* rock salt SiC: GFN1-xTB (tight binding) ΔE (vs. R3m phase) 827.1 meV atom⁻¹